Calculated properties

compound & symmetry & system & method & remark & result \\
\hline
hydroxylated α-Al$_2$O$_3$(0001) surface with 15.3 bridging OH groups per nm² & - & band of the bend of OH bonded to two Al (the 5th highest in wavenumber of 7 such; 2 modes per cell) at the reacting site before the step O-H* + (O)2MoF4* → (O)3MoF3* + HF (earlier: MoF6 binds at O-H and loses F as HF, then the grafted group loses F as HF to another O-H), 1.4 nm² surface cell & rev-vdW-DF2 & such values missed their lab check in r2SCAN+rVV10; less sure, as it couples to atoms that were held & intensity-weighted mean harmonic frequency 782 cm^-1 \\
baddeleyite-type HfO$_2$ & - & Sn–Sn defect pair (Sn$_{Hf}$–Sn$_{Hf}$), charge +1, spin 1/2, about C1 symmetry, nucleus: O with 3 Hf at 2.03 to 2.16 Å, 2.83 Å from the atom with the most spin & DD-PBE0 on HSE06 geometries & - & isotropic ¹⁷O hyperfine constant A$_{iso}$ -6.11 MHz; axial component of the ¹⁷O hyperfine tensor, (A∥ − A$_{iso}$)/2 -8.14 MHz; C$_Q$(¹⁷O) -1.18 MHz; spin-up minus spin-down electron count in the atom's Voronoi cell 0.046 electrons \\
oxygen interstitial near the heterointerface of an amorphous Al$_2$O$_3$ film on amorphous InGaZn$_4$O$_7$ & - & on the a-Al$_2$O$_3$ side, 5.1 Å from interface 1, bonds to Al: 3 at charge 0, 3 at charge -2 & r2SCAN & one site in one model; the defect moves or rebonds away from this site; not converged with the cell's size; the same calculation in HSE06 missed its lab check & (-1/-2) charge transition level above the VBM of amorphous InGaZn$_4$O$_7$ 1.26 eV \\
CH$_3$C(CH$_2$)NC(CH$_2$)NC(CH$_2$)CH$_3$ on Al/Cu-terminated η2-CuAl(001) (axis setting b < c < a) & - & - & rev-vdW-DF2 & - & Bader charge on the adsorbate (net) -1.81 e; adsorbate-induced work function change, one adsorbate per 1.48 nm² -0.60 eV; upper end of the adsorbate's harmonic vibrational spectrum 3171 cm^-1 \\
extra Tl atom in porous organosilicate dielectric (SiCOH) with 2 CH3 : 3 Si & - & q = +1, mean over supercells & HSE06 on r2SCAN geometries & not checked against measurements; the glass is a bond-switching model; a saddle is unconfirmed & migration barrier over 10 Å from the lowest-energy site 0.36 eV \\
(110) surface of NiF$_2$ & - & reaction Ni(py)* + 2 F* → Ni vacancy + NiF2(py)(g) (py = pyridine) at a top Ni atom (originally bonded to 5 F), 1.20 nm² supercell & rev-vdW-DF2//r2SCAN+rVV10 & not checked against measurements & E$_{des}$(etch product) 4.67 eV \\
the reaction SiHCl3* → SiHCl2* + Cl* on Si/Ti-terminated Ti5Si3(0001) & - & - & rev-vdW-DF2 & this method missed its lab check; the program warned about an electronic state; the saddle has no imaginary mode on a rigid slab; the barrier may be too low, as DFT didn't follow the whole path; it probably has a faster way to split & energy barrier for the surface reaction from the adsorbed initial state 0.05 eV \\
Sb_Si at the coincidence interface of Pnma NiSi(010) and WC-type TaN(0001) terminated by Ta & - & area per solute 1.42 nm², supercell with 5:19 surface cells, rotation angle 7.4°, in-plane strains in TaN of 3.5% and -3% & PBEsol & not checked against measurements; an idealized interface, with no sites tried inside the TaN & lowest segregation energy, referenced to a substitutional site in bulk NiSi (negative values favour segregation) -0.44 eV \\
polar orthorhombic (Pca21) HfO2 with Sc on 3.12% of the cation sites and V on 3.12% of the cation sites & - & stress-free, one quasi-random Hf30ScVO64 cell & LDA & - & one third of the trace of the static dielectric tensor at fixed strain 25.1; κ along the long axis a (static, fixed strain) 23.1; static relative permittivity ε$_r$ along the b axis at constant strain 26.9; ε$_{cc}$(0) at fixed strain, c being the polar axis 25.5 \\
HCHO* → CH$_2$* + O* on Cp-precovered Ir(111) (1.9 Cp/nm²) & - & supercell area of 1.61 nm² & harmonic transition-state theory on rev-vdW-DF2 & this method missed its lab check on clean surfaces' barriers; the layer has a lower arrangement that the search missed & log10 of the forward rate coefficient in s⁻¹ at 200 °C 2.8; log10 of the forward rate coefficient in s⁻¹ at 300 °C 4.6; log10 of the forward rate coefficient in s⁻¹ at 400 °C 5.9 \\
α-cristobalite SiO2(101) with 4.9 single silanols per nm² & - & band of the O-H stretch of hydrogen-bonded OH bonded to Si (the higher in wavenumber of 2 such; one mode per cell) at the reacting site before the step O-Ru(C5H5)(CO)2* + H2O → O-Ru(OH)(CO)2* + CpH (earlier: RuCpEt(CO)2 binds at O-H and loses Et as C2H6), 1.6 nm² cell & PBEsol & - & bond length averaged over the stretching bonds 0.990 Å \\
hafnon (HfO$_4$Si) & - & H–Ti defect pair (H$_{i}$–Ti$_{Hf}$), lowest-energy configuration for each charge state & HSE06 & not checked against measurements & transition level ε(+/0) measured from the VBM 3.32 eV; pressure coefficient of the energy separation from the VBM up to the (+1/0) level 29 meV/GPa; pressure coefficient of the (+1/0) transition level relative to the conduction band, as depth below the CBM -4 meV/GPa \\
amorphous In-Ga-Zn oxide (In:Ga:Zn = 10:1:1) & - & O atom (neighbours In at 2.08 Å (which has 5 O), In at 2.18 Å (5 O), In at 2.27 Å (4 O), In at 2.35 Å (5 O); 2.91 Å from the defect) at an O vacancy holding two H (charge 0; as two H on metals; the missing O was bonded to 2 In and 1 Ga; nearest metals In at 1.8 Å, In at 2.1 Å, Ga at 2.9 Å, In at 3.2 Å and In at 3.5 Å) & HSE06 ΔSCF on r2SCAN geometries & not checked against measurements; a learned potential made the glass & ΔE$_B$(O 1s) with respect to the pristine-film O average 0.02 eV \\
rhombohedral LiNbO$_3$ (lithium niobium oxide) & R3c, no. 161 & cleavage along the (10$\bar{1}$1) plane, LiNbO$_3$ prototype, non-planar (stepped) fracture path, in-plane cell vectors 5.50 and 9.11 Å at 94° & PBEsol on rescaled r2SCAN geometries & not checked against measurements; may depend on the slab's thickness; the slab may have begun to change phase, so it may depend on the thickness & relaxed W$_{sep}$ (two-surface total, lowest-energy r2SCAN geometry found) 1.997 J m⁻² \\
MgO & Fm-3m & B on Mg's site next to Ti on Mg's site, charge +1, spin 1, about C1 symmetry, nucleus: Ti with 6 O at 2.08 to 2.25 Å, part of the defect and with the most spin & HSE06 & transition-metal guests' couplings missed their lab check; much of the isotropic part may be the PAW potential's error; the orbital term is left out, and may be large & ⁴⁷Ti Fermi contact term a$_{iso}$ 37.5 MHz \\
amorphous indium-gallium oxide (1:5 In:Ga) & - & Ga atom (bonded to 4 O; 3.05 Å from the defect) at interstitial H (charge -1; as H on metal; nearest metals Ga at 1.9 Å, In at 1.9 Å, Ga at 3.0 Å, Ga at 3.2 Å and Ga at 3.5 Å) & r2SCAN & such values missed their lab check; a learned potential made the glass; usually not the lowest form at this charge & ⁷¹Ga quadrupole coupling constant (C_Q) -19.0 MHz; electric-field-gradient (EFG) asymmetry η 0.56 \\
polar orthorhombic (Pca21) HfO$_2$ with La on 12.5% of the cation sites and compensating vacancies on 3.12% of the O sites & - & (001) film under +2% biaxial strain, one quasirandom Hf$_{28}$La$_4$O$_{62}$ supercell, lowest of the unconstrained polarization-reversal paths found, 32 f.u. reversed & PBEsol & not checked against measurements; the polar phase is strongly distorted & ferroelectric switching barrier 85.1 meV per formula unit \\
cubic Os-Al compound OsAl & Pm$\bar{3}$m, no. 221 & Sc diffusion via vacancies, occupying the Al lattice site, associated with a missing Al atom & PBEsol on r2SCAN geometries & not checked against measurements; in the lowest pair an atom of Os has filled the Al vacancy and left its own site empty & binding energy of the solute–vacancy pair (positive values mean binding) 0.22 eV \\
zinc-blende AsGa & F$\bar{4}$3m, no. 216 & Mn replacing Ga, charge -1, spin 5/2, about Td symmetry, nucleus: Ga with 4 As at 2.42 to 2.47 Å, 4.02 Å from the atom with the most spin, mean of 12 alike & HSE06 & the isotropic part lacks core polarization & isotropic hyperfine parameter a(⁶⁹Ga) 12.6 MHz; dipolar hyperfine coupling T(⁶⁹Ga) (A∥ = A$_{iso}$ + 2T) 0.57 MHz \\
tetragonal InAlP$_2$ (indium aluminum phosphide) & P$\bar{4}$m2, no. 115 & Zr replacing Al & r2SCAN with HSE06 band edges & this method missed its lab check & highest stable charge q 1 e; minimum stable charge state -1 e \\
rutile GeO2 & P42/mnm & Co on Ge's site, net spin 2 μB at charge -1 and 3 μB at charge -2, in a metastable form at charge -1 & r2SCAN & a lower electronic state was found; such barriers missed their lab check, and real ones can be far lower & electron capture barrier E$_b$ (classical, CCD, initial charge state q = -1) 0.15 eV; Marcus barrier for electron capture in charge state -1 0.14 eV; Marcus barrier for hole capture in charge state -2 0.46 eV \\
gas-phase ligand exchange Ni(CH2CHCH2)Cp + In(CH3)3 → Ni(CH3)Cp + In(CH2CHCH2)(CH3)2 & - & - & collision-limit rate theory on r2SCAN-D4//ωB97X-D3(BJ) & not checked against measurements; no saddle was found, and the real rate may be far lower; one step's saddle wasn't found in DFT; needs a change of spin, so may be far slower; another path, which needs no crossing of spins, may set the rate & log₁₀ k$_∞$ at 100 °C (upper limit, triplet PES, k$_∞$ in cm³ molec⁻¹ s⁻¹) -27.4; log₁₀ k$_∞$ at 200 °C (upper limit, triplet PES, k$_∞$ in cm³ molec⁻¹ s⁻¹) -23.2; log₁₀ k$_∞$ at 300 °C (upper limit, triplet PES, k$_∞$ in cm³ molec⁻¹ s⁻¹) -20.4; log₁₀ k$_∞$ at 400 °C (upper limit, triplet PES, k$_∞$ in cm³ molec⁻¹ s⁻¹) -18.5 \\
Ru2Al3 & I4/mmm & Na migration by the vacancy mechanism, on Ru's site, paired with a vacancy of Ru & PBEsol on r2SCAN geometries & not checked against measurements & binding energy of the solute–vacancy pair (positive values mean binding) 0.79 eV \\
Si$_{0.5}$Ge$_{0.5}$(100) (2×1) reconstruction with one F on each atom of the dimers & - & etch step F2(g) → F (on a further Ge and a further Si) + F (on the site's own Si), with the surface's Ge-Si parted (the first reaction of F2 near the Si-Ge dimer bond of (*Ge)2(*GeF)SiF), near the site: one Ge atom starts bonded to F at 1.74, Si at 2.40, Si at 2.41, Si at 2.46 Å, 1.22 nm² cell & r2SCAN+rVV10 & this method missed its lab check on barriers; another bond may react more easily; one random arrangement of the alloy; the saddle may be that of another motion & activation energy from the adsorbed state 0.06 eV; relative energy of the transition state, with the separated reactants as zero -0.16 eV; reverse activation energy 6.78 eV; largest cumulative energy rise between any state and a later one on the reaction pathway 0.06 eV \\
amorphous InGaZnO4 with 6.9 OH per nm² & - & band of the Sn-O stretch of O bonded to Ga, In and Sn (mixed with the In-O stretch of O bonded to Ga, In and Sn; Ga-O stretch of O bonded to Ga, In and Sn; one mode per cell) at the reacting site after the step O-SnMe3* + H2O → O-SnMe2(OH)* + CH4 (earlier: SnMe4 binds at O-H and loses Me as CH4), 1.2 nm² cell & r2SCAN+rVV10 & such values missed their lab check in r2SCAN+rVV10; one small patch, and a learned potential made the glass; the product may have lower forms & harm. freq. 508 cm^-1; ω$_{harm}$ (D in place of H) 498 cm^-1 \\
amorphous indium-zinc oxide (1:5 In:Zn) & - & O atom (bonded to 1 In and 3 Zn; 2.96 Å from the defect) at an O vacancy holding one H (charge +1; as H on metal; the missing O was bonded to 4 Zn; nearest metals Zn at 1.9 Å, Zn at 2.0 Å, Zn at 2.0 Å, Zn at 2.6 Å and In at 3.0 Å) & LAK on r2SCAN geometries & such values missed their lab check; a learned potential made the glass & ¹⁷O quadrupole coupling constant (C_Q) 2.24 MHz \\
bare β-Ga2O3(010) & - & ordered monolayer of the phosphonic acid C6H7O3P (R-PO(OH)2 → RPO3H* + H*, R = phenyl, H* on a surface anion) & optB88-vdW on rev-vdW-DF2 geometries & this kind of calculation missed its lab check; at one density or more, protons moved, so the layer isn't quite the equation's product; at one density or more, includes a rearrangement of the surface & surface density that minimises the energy per adsorbed molecule (1.46, 2.91 and 4.37 compared) 1.46 molecules/nm² \\
gaseous AlEt & - & name: ethylaluminium & G0W0@ωB97X-D3(BJ)//ωB97X-D3(BJ) & not checked against measurements & binding energy of the occupied level numbered 8 from the HOMO, degenerate sets counted once 23.8 eV \\
free-standing ZrO$_2$ slab (parent phase: polar orthorhombic Pca21, orientation: (001), cation layers: 6) & - & P ∥ c, 1×2 supercell of area 53 Å², 2 OH⁻/H⁺ adsorbate pairs on the +/− polar faces, 1 Be on Zr sites plus 1 V_O, dopants in the first cation layer at the + face & r2SCAN+rVV10 & not checked against measurements; includes a lasting rearrangement of the host & solution energy per Be, taking up wurtzite BeO and giving off monoclinic ZrO$_2$ 0.885 eV per Be \\
diamond cubic Si & Fd-3m & Te on Si's site next to interstitial O, charge +1, spin 1/2, about Cs symmetry, nucleus: Si with 4 Si at 2.35 to 2.36 Å, 5.75 Å from the atom with the most spin, mean of 2 alike, the higher in isotropic coupling's size of 2 such & PBEsol on HSE06 geometries & probably depends on the cell's size & spin-up minus spin-down electron count in the atom's Voronoi cell 0.006 electrons \\
Ni at the coincidence interface of Rh(111) with N-terminated TiN(111) & - & substituting for Rh 1.0 Å from the interface plane, one solute atom per 1.00 nm², matched at 16:13 surface cells, rotated by 13.9°, TiN strained by -0.4% and -0.4% & r2SCAN & not checked against measurements; an idealized interface, with no sites tried inside the TiN & dopant or impurity segregation energy, bulk Rh substitutional site as zero (negative if trapped) -0.23 eV \\
cubic Co & Fm$\bar{3}$m, no. 225 & type-B ledge (close-packed, with a triangular microfacet as its riser) on the (111)-oriented surface, obtained from the unreconstructed stepped (775) surface with single-layer steps and 13.4 Å terraces & RPBE on rescaled PBEsol geometries & such dipoles came out smaller than the few measured ones & step dipole moment per repeat unit (positive when it reduces the work function) 0.204 D \\